Calculated properties

When SnSe3 (space group P4/mmm) is calculated with LAK (remark: doubtful), the density of states within about 0.2 eV of the Fermi level is 0.507 states/eV per atom and the mean Fermi velocity is 9.211 10⁵ m/s. When Ta2AlC (space group No. 160) (at the lattice parameters of V2AlC) is calculated with vdW-DF3-opt2, the density of states within about 0.2 eV of the Fermi level is 0.245 states/eV per atom and the mean Fermi velocity is 6.907 10⁵ m/s. We ran HSE06 hybrid DFT on C15 NbCo2 (space group Fd-3m) (+1% biaxial strain in the (001) plane) and found that its density of states within about 0.2 eV of the Fermi level is 0.905 states/eV per atom, its energy relative to the unstrained cell is 3.119 meV/atom and its mean in-plane stress, positive in tension is 4.106 GPa. We ran HSE06 hybrid DFT on La2Ag3Al (space group No. 8) and found that its density of states within about 0.2 eV of the Fermi level is 0.623 states/eV per atom. When Ge5Si2C (space group No. 156) (ε_[11-20] = -0.75%, uniaxial) is calculated with HISS, the density of states within about 0.2 eV of the Fermi level is 0.027 states/eV per atom, the energy relative to the unstrained cell is 0.562 meV/atom and the uniaxial stress, positive in tension is -1.274 GPa. When YSc2InN (space group P4/mmm) is calculated with BEEF-vdW, the density of states within about 0.2 eV of the Fermi level is 0.508 states/eV per atom. When Sc3Sn (space group No. 194) is calculated with r2SCAN+rVV10, the density of states within about 0.2 eV of the Fermi level is 1.640 states/eV per atom. When Ge2SiC (space group No. 115) is calculated with r2SCAN meta-GGA, the density of states within about 0.2 eV of the Fermi level is 0.040 states/eV per atom. When ScRhIr2 (space group No. 123) is calculated with HSE06 hybrid DFT, the density of states within about 0.2 eV of the Fermi level is 0.680 states/eV per atom, the mean Fermi velocity is 5.324 10⁵ m/s, the shear modulus (Hill average) is 129.2 GPa, the Young's modulus (Hill average) is 330.6 GPa, the elastic constant C11 is 374.6 GPa and the elastic constant C12 is 179.5 GPa. When InGa3AsSb3 (space group No. 160) ((0001)-plane biaxial strain: -1.5%) is calculated with HSE06 hybrid DFT, the density of states within about 0.2 eV of the Fermi level is 0.031 states/eV per atom, the energy relative to the unstrained cell is 4.881 meV/atom and the mean in-plane stress, positive in tension is -1.848 GPa. We ran DFT (PBEsol) on GePb2C2Sn (space group No. 156) and found that its density of states within about 0.2 eV of the Fermi level is 0.447 states/eV per atom, its shear modulus (Hill average) is 13.62 GPa, its Young's modulus (Hill average) is 38.20 GPa, its elastic constant C11 is 122.6 GPa, its elastic constant C12 is 46.87 GPa and its elastic constant C13 is 43.47 GPa. We ran DFT (PBEsol) on Sn2Pb3Si3 (space group No. 35) ((001)-plane biaxial strain: +1%) and found that its density of states within about 0.2 eV of the Fermi level is 0.175 states/eV per atom, its energy relative to the unstrained cell is 1.015 meV/atom and its mean in-plane stress, positive in tension is 0.570 GPa. We ran HSE06 hybrid DFT on Ti3Pt2Si (space group No. 123) (at the lattice parameters of Ti3Pt2Ga) and found that its density of states within about 0.2 eV of the Fermi level is 0.598 states/eV per atom. When LaIn2Al (space group No. 123) is calculated with DFT (PBEsol), the density of states within about 0.2 eV of the Fermi level is 0.513 states/eV per atom, the shear modulus (Hill average) is 37.48 GPa, the Young's modulus (Hill average) is 93.42 GPa, the elastic constant C11 is 105.6 GPa, the elastic constant C12 is 36.48 GPa and the elastic constant C13 is 39.89 GPa. When Co3Al2Ge2 (space group No. 71) ((100)-plane biaxial strain: +0.5%) is calculated with HSE06 hybrid DFT, the density of states within about 0.2 eV of the Fermi level is 0.261 states/eV per atom, the energy relative to the unstrained cell is 0.494 meV/atom and the mean in-plane stress, positive in tension is 1.484 GPa. When Pb4GeSn3 (space group No. 35) (+3.6% [001] uniaxial strain, lateral dimensions fixed) is calculated with r2SCAN+SOC, the density of states within about 0.2 eV of the Fermi level is 0.155 states/eV per atom, the energy relative to the unstrained cell is 6.957 meV/atom and the uniaxial stress, positive in tension is 1.655 GPa. When Co3Al (space group No. 225) is calculated with DFT (PBEsol), the density of states within about 0.2 eV of the Fermi level is 1.182 states/eV per atom, the mean Fermi velocity is 2.178 10⁵ m/s, the spin polarisation near the Fermi level is -63.56 % and the largest spin moment on one atom is 1.686 μB. We ran HISS on LaRh2Ge2 (space group No. 139) and found that its density of states within about 0.2 eV of the Fermi level is 0.287 states/eV per atom. We ran BLYP+SOC on FePt5 (space group No. 65) and found that its density of states within about 0.2 eV of the Fermi level is 1.052 states/eV per atom, its largest spin moment on one atom is 3.128 μB and its largest orbital moment on one atom, in size is 0.044 μB. When Ir3Pt (space group No. 123) is calculated with vdW-DF-C09, the density of states within about 0.2 eV of the Fermi level is 1.026 states/eV per atom and the mean Fermi velocity is 5.032 10⁵ m/s. When Be4ZrTi (space group No. 71) ((001)-plane biaxial strain: +1%) is calculated with SOGGA, the density of states within about 0.2 eV of the Fermi level is 0.563 states/eV per atom, the energy relative to the unstrained cell is 2.103 meV/atom and the mean in-plane stress, positive in tension is 2.725 GPa. When Ca2CuO4 (space group No. 139) is calculated with HSE06 hybrid DFT, the density of states within about 0.2 eV of the Fermi level is 0.085 states/eV per atom. We ran SCAN on MgAu3B (space group No. 38) (at the lattice parameters of MgRh3B) and found that its density of states within about 0.2 eV of the Fermi level is 0.431 states/eV per atom. We ran HSE06 hybrid DFT on HfTaS3Se (space group No. 156) and found that its density of states within about 0.2 eV of the Fermi level is 0.293 states/eV per atom.